First-principles data

With DFT (r2SCAN), we obtain for the barium calcium sulfide BaCaS$_2$ in P6$_3$/mmc an ε$_s$ of 11.3.

With DFT (PBEsol), we obtain for brownmillerite Ba$_2$In$_2$O$_5$ (-1.2% uniaxial strain along [100]) (remark: doubtful) an ε$_s$ of 15.2.